{"compound": "orthorhombic Al₃InP₂As₂", "space_group": "Pmm2", "method": "PET-OMAD-S (machine-learned potential)", "remark": "without LO-TO splitting", "maximum zone-center phonon frequency (no LO-TO splitting) [cm^-1]": 422}